formula & symmetry & system & method & result \\
\hline
monoclinic C₁₄H₂₄Si₂ & C2/m & at 0.5 GPa & HSE06+D3 & computed lowest direct band-gap energy E_dir 5.727 eV; directionally averaged hole effective mass (harmonic mean) 2.675 m_e \\
Sb4S2Se3Te & Pm & - & HSE06+D3(BJ) & computed lowest direct band-gap energy E_dir 0.534 eV; median of the optical transition energies 2.491 eV \\